Q: What does ωB97M-V/SMD//B3LYP-D4 give for the aqueous cleavage of the Si-N bond of Si(OH)3-NHCH3 (a cluster model of SiCN) by water (3 further explicit waters, in pure water, associative path) (remark: this method missed its lab check)?
A: The electronic complexation energy (reactant complex minus separated reactants) is -48.4 kJ/mol, the electronic energy of the first transition structure (Si–O formation accompanied by H transfer) measured from the reactants at infinite separation is -9.1 kJ/mol, the electronic energy of INT1 (adduct) relative to the isolated reactants is -14.7 kJ/mol, the electronic energy of the transition state involving 2 hydrogen transfers (TS2) referenced to the infinitely separated reactants is -10.3 kJ/mol, the electronic energy ΔE of intermediate 2 (adduct) referenced to the free reactants is -82.2 kJ/mol and the E$_{elec}$(TS3, Si–N cleavage) − ΣE_elec(isolated reactants) is -57.4 kJ/mol.

Q: What does ωB97M-V/SMD//B3LYP-D4 give for the aqueous cleavage of the Sn-O bond of Sn(OH)3-OSn(OH)3 (a cluster model of SnO2) by acid hydrolysis with H3O⁺ (3 further explicit waters, etchant at 1 mol/L, hydrolysis) (remark: this method missed its lab check; includes the metal's uptake of water; the metal may hold too few waters; forms with a further bridge, which can be much lower, were left out)?
A: The electronic complexation energy (reactant complex minus separated reactants) is -168.6 kJ/mol, the transition-state electronic energy for Sn–O bond cleavage relative to separated reactants is -118.9 kJ/mol and the product complex (PC) electronic energy relative to infinitely separated reactants is -145.4 kJ/mol.